Computed values

r²SCAN gives ZnRh6Co [C2/m, #12] a cobalt 3d density of states at the Fermi energy per eV per cobalt atom of 1.28, a rhodium 4d density of states at the Fermi energy per eV per rhodium atom of 0.77 and a zinc 3d density of states at the Fermi energy per eV per zinc atom of 0.020.

r²SCAN gives Al2Ca6NF [Fm-3m, #225] a calcium 3d density of states at the Fermi energy per eV per calcium atom of 0.51, an aluminum 3p density of states at the Fermi energy per eV per aluminum atom of 1.59, a nitrogen 2p density of states at the Fermi energy per eV per nitrogen atom of 0.018 and a fluorine 2p density of states at the Fermi energy per eV per fluorine atom of 0.006.

r²SCAN predicts that Pt4Sc3Ge4 [Immm, #71] has a scandium 3d density of states at the Fermi energy per eV per scandium atom of 0.61, a platinum 5d density of states at the Fermi energy per eV per platinum atom of 0.19, a germanium 4s density of states at the Fermi energy per eV per germanium atom of 0.012 and a germanium 4p density of states at the Fermi energy per eV per germanium atom of 0.22.

r²SCAN gives Rh2Y3Li [P-3m1, #164] an yttrium 4d density of states at the Fermi energy per eV per yttrium atom of 0.57 and a rhodium 4d density of states at the Fermi energy per eV per rhodium atom of 0.20.

r²SCAN predicts that Pt5Fe4Mo [P4/mmm, #123] has a molybdenum 4d density of states at the Fermi energy per eV per molybdenum atom of 0.84, an iron 3d density of states at the Fermi energy per eV per iron atom of 0.72 and a platinum 5d density of states at the Fermi energy per eV per platinum atom of 0.24.

r²SCAN predicts that Zn2Ni3Ba [P6/mmm, #191] has a barium 5d density of states at the Fermi energy per eV per barium atom of 0.34, a nickel 3d density of states at the Fermi energy per eV per nickel atom of 0.37 and a zinc 3d density of states at the Fermi energy per eV per zinc atom of 0.008.

r²SCAN gives PdSrAs [P-6m2, #187] a strontium 4d density of states at the Fermi energy per eV per strontium atom of 0.26, a palladium 4d density of states at the Fermi energy per eV per palladium atom of 0.48, an arsenic 4s density of states at the Fermi energy per eV per arsenic atom of 0.021 and an arsenic 4p density of states at the Fermi energy per eV per arsenic atom of 0.74.

r²SCAN predicts that NiGaS2 [R3m] has a nickel 3d density of states at the Fermi energy per eV per nickel atom of 1.05, a gallium 4s density of states at the Fermi energy per eV per gallium atom of 0.020, a gallium 4p density of states at the Fermi energy per eV per gallium atom of 0.033 and a sulfur 3p density of states at the Fermi energy per eV per sulfur atom of 0.21.

r²SCAN gives Sn2In5 [C2/m, #12] an indium 5s density of states at the Fermi energy per eV per indium atom of 0.11, an indium 5p density of states at the Fermi energy per eV per indium atom of 0.26, a tin 5s density of states at the Fermi energy per eV per tin atom of 0.072 and a tin 5p density of states at the Fermi energy per eV per tin atom of 0.38.

r²SCAN gives NiHf4C2 [Cmcm, #63] a hafnium 5d density of states at the Fermi energy per eV per hafnium atom of 0.47, a nickel 3d density of states at the Fermi energy per eV per nickel atom of 0.43 and a carbon 2p density of states at the Fermi energy per eV per carbon atom of 0.087.

r²SCAN gives ZnPt2Co [Cmmm, #65] a cobalt 3d density of states at the Fermi energy per eV per cobalt atom of 0.78, a platinum 5d density of states at the Fermi energy per eV per platinum atom of 0.22 and a zinc 3d density of states at the Fermi energy per eV per zinc atom of 0.009.

r²SCAN gives Pt4Eu5 [Pnma, #62] a europium 5d density of states at the Fermi energy per eV per europium atom of 0.19, a europium 4f density of states at the Fermi energy per eV per europium atom of 1.40 and a platinum 5d density of states at the Fermi energy per eV per platinum atom of 0.12.

r²SCAN predicts that Au2LaCa2 [P4/mbm, #127] has a calcium 3d density of states at the Fermi energy per eV per calcium atom of 0.40, a lanthanum 5d density of states at the Fermi energy per eV per lanthanum atom of 1.45, a lanthanum 4f density of states at the Fermi energy per eV per lanthanum atom of 0.11 and a gold 5d density of states at the Fermi energy per eV per gold atom of 0.046.

r²SCAN predicts that Ga6Dy [P4/nbm, #125] has a dysprosium 5d density of states at the Fermi energy per eV per dysprosium atom of 0.23, a gallium 4s density of states at the Fermi energy per eV per gallium atom of 0.029 and a gallium 4p density of states at the Fermi energy per eV per gallium atom of 0.091.

r²SCAN predicts that V2Se3 [P-1, #2] has a vanadium 3d density of states at the Fermi energy per eV per vanadium atom of 0.45 and a selenium 4p density of states at the Fermi energy per eV per selenium atom of 0.10.

r²SCAN predicts that Sr2Mg3ZnSn4 [P-4m2] has a strontium 4d density of states at the Fermi energy per eV per strontium atom of 0.11, a zinc 3d density of states at the Fermi energy per eV per zinc atom of 0.007, a tin 5s density of states at the Fermi energy per eV per tin atom of 0.027 and a tin 5p density of states at the Fermi energy per eV per tin atom of 0.33.